Computed values

We ran HSE06 on the Al_Zr defect in tetragonal ZrO2 (with the pure elements as reservoirs) (remark: a hybrid suits this metal reservoir poorly; not checked against measurements) and found that its formation energy ΔEf with the Fermi level at the center of the bandgap is 3.20 eV, its most stable charge state with the Fermi level at midgap is -1 e, its defect formation energy at the valence band maximum (q = +1) is 2.88 eV and its defect formation energy at the valence band maximum (q = -1) is 6.07 eV.

When the Ge_Sb defect in tellurantimony (Sb2Te3) (with the pure elements as reservoirs) is calculated with HSE06 (remark: an unsure finite-size correction; not checked against measurements), the formation energy ΔEf with the Fermi level at the center of the bandgap is -0.08 eV, the most stable charge state with the Fermi level at midgap is -1 e and the defect formation energy at the valence band maximum (q = -1) is 0.14 eV.

When the Pb_Ge defect in Ge (with the pure elements as reservoirs) is calculated with rev-vdW-DF2 with HSE06 band edges (remark: an unsure finite-size correction; not checked against measurements), the formation energy ΔEf with the Fermi level at the center of the bandgap is 1.22 eV and the most stable charge state with the Fermi level at midgap is 0.00 e.

When Na on W's site in 2H-WSe2 (space group P63/mmc) (with the pure elements as reservoirs) is calculated with r2SCAN+rVV10 with HSE06 band edges (remark: not checked against measurements), the formation energy ΔEf with the Fermi level at the center of the bandgap is 3.60 eV and the most stable charge state with the Fermi level at midgap is -1 e.

We ran r2SCAN with HSE06 band edges on the Ga_Ce defect in ceria (CeO2) (with the pure elements as reservoirs) (remark: not checked against measurements) and found that its formation energy ΔEf with the Fermi level at the center of the bandgap is 8.22 eV and its most stable charge state with the Fermi level at midgap is -1 e.

We ran r2SCAN with HSE06 band edges on the Na_i defect in beta-SiC (with the pure elements as reservoirs) (remark: a lower state may be missing; not checked against measurements) and found that its formation energy ΔEf with the Fermi level at the center of the bandgap is 6.32 eV and its most stable charge state with the Fermi level at midgap is 1 e.

When Zn on Ge's site in alpha-GeSe (space group Pnma) (with the pure elements as reservoirs) is calculated with HSE06 (remark: not checked against measurements), the formation energy ΔEf with the Fermi level at the center of the bandgap is -0.56 eV, the most stable charge state with the Fermi level at midgap is 0.00 e, the defect formation energy at the valence band maximum (q = 0) is -0.56 eV and the defect formation energy at the valence band maximum (q = -2) is 1.90 eV.

We ran HSE06 on the Si_Ga defect in GaP (with the pure elements as reservoirs) (remark: not checked against measurements) and found that its formation energy ΔEf with the Fermi level at the center of the bandgap is 0.95 eV, its most stable charge state with the Fermi level at midgap is 1 e and its defect formation energy at the valence band maximum (q = +1) is -0.17 eV.

We ran r2SCAN+rVV10 with HSE06 band edges + a polaron self-interaction correction on the Si_N defect in h-BN (space group P6_3/mmc, hexagonal) (with the pure elements as reservoirs) (remark: not converged with the cell's size; not checked against measurements) and found that its formation energy ΔEf with the Fermi level at the center of the bandgap is 9.19 eV and its most stable charge state with the Fermi level at midgap is 0.00 e.

When the Au_Al defect in AlN (with the pure elements as reservoirs) is calculated with HSE06 (remark: not checked against measurements), the formation energy ΔEf with the Fermi level at the center of the bandgap is 7.94 eV, the most stable charge state with the Fermi level at midgap is -2 e, the defect formation energy at the valence band maximum (q = +1) is 7.66 eV, the defect formation energy at the valence band maximum (q = 0) is 8.83 eV, the defect formation energy at the valence band maximum (q = -1) is 10.78 eV and the defect formation energy at the valence band maximum (q = -2) is 13.54 eV.

We ran r2SCAN+rVV10 with HSE06 band edges on the N_i defect in hexagonal CdSe (with the pure elements as reservoirs) (remark: a lower state may be missing; not checked against measurements) and found that its formation energy ΔEf with the Fermi level at the center of the bandgap is 3.54 eV and its most stable charge state with the Fermi level at midgap is 1 e.

We ran rev-vdW-DF2 with HSE06 band edges on the Pd_Al defect in AlAs (with the pure elements as reservoirs) (remark: not checked against measurements) and found that its formation energy ΔEf with the Fermi level at the center of the bandgap is 2.54 eV and its most stable charge state with the Fermi level at midgap is 0.00 e.

When B on Zn's site in Zn2SnO4 (space group P4122) (on the 4a site with 6 O neighbours at a mean 2.13 Å, with the pure elements as reservoirs) is calculated with rev-vdW-DF2 with HSE06 band edges (remark: not checked against measurements), the formation energy ΔEf with the Fermi level at the center of the bandgap is -1.73 eV and the most stable charge state with the Fermi level at midgap is 1 e.

We ran rev-vdW-DF2 with HSE06 band edges on the N_O defect in polar orthorhombic HfO2 (space group Pca2_1, orthorhombic) (on the 4a site with 3 Hf + 1 O neighbours at a mean 2.21 Å, with the pure elements as reservoirs) (remark: not checked against measurements) and found that its formation energy ΔEf with the Fermi level at the center of the bandgap is 4.46 eV and its most stable charge state with the Fermi level at midgap is -1 e.

When Si on As's site in CuAu-ordered GaAlAs2 (space group P-4m2) (an ordered alloy, with the pure elements as reservoirs) is calculated with r2SCAN with HSE06 band edges (remark: not checked against measurements), the formation energy ΔEf with the Fermi level at the center of the bandgap is 1.55 eV and the most stable charge state with the Fermi level at midgap is -1 e.

When the Nb_Si defect in alpha-quartz SiO2 (space group P3_221, trigonal) (with the pure elements as reservoirs) is calculated with HSE06 (remark: a hybrid suits this metal reservoir poorly; not checked against measurements), the formation energy ΔEf with the Fermi level at the center of the bandgap is 1.84 eV, the most stable charge state with the Fermi level at midgap is 1 e, the defect formation energy at the valence band maximum (q = +1) is -2.07 eV, the defect formation energy at the valence band maximum (q = 0) is 2.64 eV and the defect formation energy at the valence band maximum (q = -2) is 16.31 eV.

When the S_O defect in ZnInGaO4 (space group R3m, rhombohedral) (on the 3a site with 1 Ga + 3 Zn neighbours at a mean 1.98 Å, with the pure elements as reservoirs) is calculated with rev-vdW-DF2 with HSE06 band edges (remark: not checked against measurements), the formation energy ΔEf with the Fermi level at the center of the bandgap is 2.79 eV and the most stable charge state with the Fermi level at midgap is 0.00 e.

When Bi on In's site in InAl7N8 (space group Cm) (an ordered alloy, with the pure elements as reservoirs) is calculated with HSE06 (remark: not checked against measurements), the formation energy ΔEf with the Fermi level at the center of the bandgap is 3.75 eV, the most stable charge state with the Fermi level at midgap is 1 e, the defect formation energy at the valence band maximum (q = +2) is -0.52 eV, the defect formation energy at the valence band maximum (q = +1) is 1.48 eV and the defect formation energy at the valence band maximum (q = 0) is 4.16 eV.

When the Cd_Ga defect in GaAs (with the pure elements as reservoirs) is calculated with rev-vdW-DF2 with HSE06 band edges (remark: not checked against measurements), the formation energy ΔEf with the Fermi level at the center of the bandgap is 0.96 eV and the most stable charge state with the Fermi level at midgap is -1 e.

We ran rev-vdW-DF2 with HSE06 band edges on the B_Ti defect in rhombohedral BaTiO3 (space group R3m, rhombohedral) (with the pure elements as reservoirs) (remark: not checked against measurements) and found that its formation energy ΔEf with the Fermi level at the center of the bandgap is 4.41 eV and its most stable charge state with the Fermi level at midgap is -1 e.

We ran rev-vdW-DF2 with HSE06 band edges on the Fe_i defect in GeAsSe (space group Pnna, orthorhombic) (with the pure elements as reservoirs) (remark: a lower state may be missing; not checked against measurements) and found that its formation energy ΔEf with the Fermi level at the center of the bandgap is 1.37 eV and its most stable charge state with the Fermi level at midgap is 1 e.

We ran r2SCAN with HSE06 band edges on the Mg_Te defect in α-TeO2 (with the pure elements as reservoirs) (remark: not checked against measurements) and found that its formation energy ΔEf with the Fermi level at the center of the bandgap is -3.13 eV and its most stable charge state with the Fermi level at midgap is -2 e.

We ran HSE06 on the Cl_i defect in α-Ga2O3 (space group R-3c, rhombohedral) (with the pure elements as reservoirs) (remark: a lower state may be missing; not checked against measurements) and found that its formation energy ΔEf with the Fermi level at the center of the bandgap is 6.26 eV, its most stable charge state with the Fermi level at midgap is 1 e, its defect formation energy at the valence band maximum (q = +3) is 1.11 eV and its defect formation energy at the valence band maximum (q = +1) is 3.94 eV.

We ran r2SCAN with HSE06 band edges + a polaron self-interaction correction on Ag on Ga's site in wurtzite GaN (space group P63mc) (with the pure elements as reservoirs) (remark: not checked against measurements) and found that its formation energy ΔEf with the Fermi level at the center of the bandgap is 5.89 eV and its most stable charge state with the Fermi level at midgap is -1 e.